Simulation summary

Compound  System  Functional  Eckart tunnelling correction κ for the highest-energy TS at 100 °C  Eckart tunnelling correction κ for the highest-energy TS at 200 °C  Eckart tunnelling correction κ for the highest-energy TS at 300 °C  Eckart tunnelling correction κ for the highest-energy TS at 400 °C
gas-phase ligand exchange MoO2(acac)2 + SiH2Cl2 → MoO2(acac)Cl + SiH2ClOC(CH3)(CHC(CH3)(O))  acac: acetylacetonate  ωB97M-V//ωB97X-D3(BJ)  1  1  1  1
gas-phase oxidative addition Ru(Me-amd)2(CO) + CH3OH → RuH(Me-amd)2(CH3O)(CO)  Me-amd: N,N'-dimethylacetamidinate  ωB97M-V//ωB97X-D3(BJ)  1.2  1.1  1.1  1.1
the gas-phase ligand exchange Rh(hfac)(CO)2 + SiH2I2 → RhI(CO)2 + SiH2IOC(CF3)(CHC(CF3)(O))  hfac: hexafluoroacetylacetonate  ωB97M-V//ωB97X-D3(BJ)  1  1  1  1
gas-phase conversion of WO(NH2)2Cl2 to WO(NH2)3Cl via protonolysis by NH3 with release of HCl  -  ωB97M-V//ωB97X-D3(BJ)  1.1  1  1  1
the gas-phase abstraction Ru(cod)(CO)3 + Cl → Ru(cyclo[CH2CH2CHCHCH2CHCHCH])(CO)3 + HCl  cod: 1,5-cyclooctadiene  ωB97M-V//ωB97X-D3(BJ)  1  1  1  1
ligand-exchange pathway from PtCl2(CO)2 + SiF4 to PtClF(CO)2 + SiClF3 in the gas phase  -  ωB97M-V//ωB97X-D3(BJ)  1  1  1  1
gas-phase conversion of Ti(OH)3F to Ti(OH)4 via protonolysis by H2O with release of HF  -  ωB97M-V//ωB97X-D3(BJ)  1  1  1  1
protolysis reaction Ti(CH3)Cl3(g) + CH3CH(CH3)OH(g) → Ti(CH3CH(CH3)O)(CH3)Cl2(g) + HCl(g)  -  ωB97M-V//ωB97X-D3(BJ)  1.3  1.2  1.1  1.1
gas-phase conversion of Al(CH3)ClI to AlClI2 via protonolysis by HI with release of CH4  -  ωB97M-V//ωB97X-D3(BJ)  1.6  1.3  1.2  1.1
gas-phase conversion of SiBr3OH to SiBr2(OH)2 via protonolysis by H2O with release of HBr  -  ωB97M-V//ωB97X-D3(BJ)  1  1  1  1
gas-phase conversion of MoF5 to Mo(CH3O)F4 via protonolysis by CH3OH with release of HF  -  ωB97M-V//ωB97X-D3(BJ)  1  1  1  1
the gas-phase oxidative addition RhH(CO)3 + HF → RhH2F(CO)3  -  ωB97M-V//ωB97X-D3(BJ)  2.7  1.8  1.5  1.3